Simulation summary

- Ag2InH5 (Cmcm): DFT-HSE06 theoretical bandgap 0.00 eV
- Cu-Ni compound Cu3Ni (P63/mmc, #194): DFT (LDA) average DOS within approximately ±0.2 eV of the Fermi level 0.481 states/eV per atom
- Sr-Au-Zn compound Sr4AuZn3 (Pmm2, #25): PET-MAD-S 1.6 (machine-learned potential) (remark: without LO-TO splitting) highest optical phonon frequency at Γ 158 1/cm
- Mg-Pt compound Mg5Pt3 (Cmmm, #65): LAK average DOS within approximately ±0.2 eV of the Fermi level 0.287 states/eV per atom
- Pb3Hg2Se2Te3 (Immm, #71): DFT-PBEsol volume per atom 29.2 Å³ per atom
- MgZn5S4Te2 (R3, #146): DFT-HSE06 volume per atom 23.3 Å³ per atom
- Ti-Pt-Cu compound Ti4PtCu3 (Pmm2, #25): DFT-r2SCAN ρ 8.213 g cm⁻³, mean NN distance 2.597 Å, lattice constant a 3.157 Å, length of lattice vector b 6.256 Å, lattice constant c 5.909 Å, average distance from the Pt site to its 14 nearest neighbors 2.839 Å
- NiAgF4 (nickel silver fluoride) (Cmmm, #65): PET-OMat-S (machine-learned potential) (remark: doubtful: it relaxed to a cell whose proportions differ from the given one's by over 8%) frequency of the lowest Γ-point optical mode (negative values denote imaginary frequencies) -98.52 1/cm
- Ta-Mo compound Ta3Mo5 (Imm2, #44): r2SCAN+rVV10 average DOS within approximately ±0.2 eV of the Fermi level 0.470 states/eV per atom
- 1T-PtSe2 (P-3m1, #164), uniaxially strained by +0.5% along [11-20]: HSE06+D3(BJ) theoretical bandgap 0.00 eV; vs measured: PtSe2 (1T, P-3m1): band gap 0.62 eV (film, bilayer, scanning tunneling spectroscopy)
- Li3BiSe4 (I4/mmm): DFT-PBEsol theoretical bandgap 0.00 eV
- Nb-Cu-Co-Al compound NbCu2CoAl2 (Pmma, #51), uniaxially strained by +2% along [010]: r2SCAN+rVV10 average DOS within approximately ±0.4 eV of the Fermi level 0.538 states/eV per atom, strain energy per atom 1.346 meV atom⁻¹, axial stress under uniaxial loading (tensile positive) 1.285 GPa
- ordered Ba0.5Sr0.5Zr0.5Ti0.5O3 (F-43m, #216), uniaxially strained by +4.5% along [001]: rev-vdW-DF2 (remark: doubtful) hole effective mass mh* harmonically averaged over directions 1.248 m_0
- Cd2HgSeTe2 (Imm2, #44): DFT-PBEsol formation energy from the elements -0.24 eV atom⁻¹
- NbW3Se5Te3 (P3m1, #156), uniaxially strained by -3% along [0001]: DFT (LDA) average DOS within approximately ±0.4 eV of the Fermi level 0.260 states/eV per atom
- C16H8F4I2N2O2 (P-1, #2): HSE06+D3 distance from fluorine to the furthest atom in its first coordination sphere 1.344 Å